{"compound": "SnGeSTe(11-20) slab", "space_group": "R3m, rhombohedral", "system": "8.3 Å film", "method": "HSE", "conduction band minimum below the vacuum level [eV]": 3.86}
{"compound": "InAl2Sb3(100) slab", "space_group": "Imm2, orthorhombic", "system": "8.9 Å film", "method": "r²SCAN", "conduction band minimum below the vacuum level [eV]": 3.94}
{"compound": "BiSb5Te9", "space_group": "Cm, monoclinic", "system": "free-standing 2D crystal, 2 layers", "method": "r²SCAN", "conduction band minimum below the vacuum level [eV]": 4.25}
{"compound": "Zn3S2Se(11-20) slab", "space_group": "R3m, rhombohedral", "system": "7.7 Å film", "method": "GGA-PBEsol", "conduction band minimum below the vacuum level [eV]": 3.58}
{"compound": "GeBi2Te4", "space_group": "R-3m, rhombohedral", "system": "free-standing 2D crystal, 2 layers", "method": "PBE+SOC", "conduction band minimum below the vacuum level [eV]": 4.71}
{"compound": "CdZnSe2(010) slab", "space_group": "Cm, monoclinic", "system": "8.3 Å film", "method": "GGA-PBEsol", "conduction band minimum below the vacuum level [eV]": 4.06}
{"compound": "NiWO4(001) slab", "space_group": "P2/c, monoclinic", "system": "4.9 Å film", "method": "GGA-PBEsol", "remark": "not the ground state", "conduction band minimum below the vacuum level [eV]": 6.33}
{"compound": "Ga3PAs2(010) slab", "space_group": "Imm2, orthorhombic", "system": "17.8 Å film", "method": "rVV10", "conduction band minimum below the vacuum level [eV]": 4.16}
{"compound": "MgS2(11-20) slab", "space_group": "R-3m, rhombohedral", "system": "9.8 Å film", "method": "GGA-PBEsol", "conduction band minimum below the vacuum level [eV]": 3.95}
{"compound": "GaAlPAs(11-20) slab", "space_group": "P3m1, trigonal", "system": "7.9 Å film", "method": "HSE06@PBE", "conduction band minimum below the vacuum level [eV]": 3.46}
{"compound": "LiInO2(11-20) slab", "space_group": "R-3m, rhombohedral", "system": "4.8 Å film", "method": "DFT-LDA", "conduction band minimum below the vacuum level [eV]": 4.28}
{"compound": "In2TeSe", "space_group": "R3m, rhombohedral", "system": "free-standing 2D crystal, 2 layers", "method": "PBE+D3(BJ)", "remark": "doubtful", "conduction band minimum below the vacuum level [eV]": 4.25}
{"compound": "CaFCl(11-20) slab", "space_group": "P63/mmc, hexagonal", "system": "5.9 Å film", "method": "HSE06@PBE", "conduction band minimum below the vacuum level [eV]": 1.37}
{"compound": "GaSe", "system": "point defect V_Se^× in a sheet, 64-atom cell", "method": "GGA-PBEsol", "conduction band minimum below the vacuum level [eV]": 4.51}
{"compound": "NaLiSe(110) slab", "space_group": "F-43m, cubic", "system": "4.6 Å film", "method": "GGA-PBEsol", "remark": "doubtful: the cells may differ in a second way, such as a distortion that only some of them made, so their differences needn't come from the stated change", "conduction band minimum below the vacuum level [eV]": 1.93}
{"compound": "SnGe5(010) slab", "space_group": "Imm2, orthorhombic", "system": "18.5 Å film, hydrogen-capped", "method": "r²SCAN", "conduction band minimum below the vacuum level [eV]": 3.90}
{"compound": "In2SeS", "space_group": "P-3m1, trigonal", "system": "free-standing 2D crystal, 1 layer", "method": "HSE06@PBE", "remark": "doubtful", "conduction band minimum below the vacuum level [eV]": 4.34}
{"compound": "rutile TiO2(101) slab", "space_group": "P42/mnm, tetragonal", "system": "10.0 Å film", "method": "HSE", "conduction band minimum below the vacuum level [eV]": 4.12, "measured": "TiO2 (rutile, P42/mnm): electron affinity 4 eV"}
{"compound": "Ga4AlSb5(100) slab", "space_group": "Imm2, orthorhombic", "system": "4.3 Å film", "method": "revTPSS", "conduction band minimum below the vacuum level [eV]": 3.80}
{"compound": "As2Te3", "space_group": "C2/m, monoclinic", "system": "free-standing 2D crystal, 4 layers", "method": "PBEsol+D3", "conduction band minimum below the vacuum level [eV]": 4.29}
{"compound": "Sb8TeS11", "system": "free-standing 2D crystal", "method": "r²SCAN", "remark": "doubtful", "conduction band minimum below the vacuum level [eV]": 4.05}
{"compound": "Sn2S3Se", "space_group": "Cm, monoclinic", "system": "free-standing 2D crystal, 3 layers", "method": "HSE06@PBE", "remark": "doubtful", "conduction band minimum below the vacuum level [eV]": 4.90}
{"compound": "InS", "space_group": "R3m, rhombohedral", "system": "free-standing 2D crystal, 1 layer", "method": "revPBE+D3(BJ)", "conduction band minimum below the vacuum level [eV]": 4.57}
{"compound": "ScInN2(110) slab", "space_group": "P4/mmm, tetragonal", "system": "4.5 Å film", "method": "r2SCAN+rVV10", "conduction band minimum below the vacuum level [eV]": 3.61}
{"compound": "zinc-blende GaN(110) slab", "system": "9.5 Å film", "method": "HSE06@PBE", "conduction band minimum below the vacuum level [eV]": 3.85, "measured": "GaN (P63mc): electron affinity 4.1 eV (n-type)"}
{"compound": "Ga2TeS", "system": "free-standing 2D crystal", "method": "r²SCAN", "conduction band minimum below the vacuum level [eV]": 3.72}
{"compound": "Mg2Pb(111) slab", "space_group": "Fm-3m, cubic", "system": "8.0 Å film", "method": "r²SCAN", "conduction band minimum below the vacuum level [eV]": 3.09}
{"compound": "Sc4AlInN6(010) slab", "space_group": "Cmmm, orthorhombic", "system": "6.7 Å film", "method": "RPBE", "conduction band minimum below the vacuum level [eV]": 2.50}
{"compound": "Ga2AlP2As(11-20) slab", "space_group": "P3m1, trigonal", "system": "7.9 Å film", "method": "r2SCAN+D3(BJ)-ATM", "conduction band minimum below the vacuum level [eV]": 4.10}
{"compound": "Al2PAs", "space_group": "R3m", "system": "(11-20) surface, 3.9 Å film", "method": "GGA-PBEsol", "conduction band minimum below the vacuum level [eV]": 3.82}
{"compound": "MgLa2TiO6(010) slab", "space_group": "P21/c, monoclinic", "system": "5.6 Å film", "method": "GGA-PBE", "conduction band minimum below the vacuum level [eV]": 1.87}
{"compound": "BiSbTe3", "space_group": "R3m", "system": "sheet, 1 layer", "method": "PBE0@PBE", "remark": "doubtful", "conduction band minimum below the vacuum level [eV]": 3.77}